Calculated properties

HSE06 predicts that a Si vacancy with 4 extra H atoms near the SiO2/strained-Si0.75Ge0.25(001) interface, strained to Si (within Si0.75Ge0.25, 3.5 Å from interface no. 1) (remark: one site in one model; a nearby site is lower; a lower state of another sort isn't counted; includes a wider rearrangement of the stack; not checked against measurements) has a total detachment energy of 4 H to free atoms at unchanged charge state 0 of 11.93 eV, an energy to remove 4 H atoms to the free-atom limit, Fermi level at the top of the Si0.75Ge0.25 valence band of 11.93 eV and an energy to remove 4 H atoms to the free-atom limit, Fermi level at the Si0.75Ge0.25 midgap of 11.90 eV.

r2SCAN predicts that a Si vacancy with added 4 H near the interface of HfO2 on Si(001) (3.1 Å into the Si from interface 1, the upper (001) face of Si against HfO2) (remark: one site in one model; includes a wider rearrangement of the stack; its rebonding leaves an atom further out short of a bond; its depth differs with its charge; not checked against measurements) has a total detachment energy of 4 H to free atoms at unchanged charge state +2 of 11.21 eV and an Eb relative to 4 isolated H atoms (Eb > 0 if bound), EF at the valence band maximum of Si of 11.21 eV.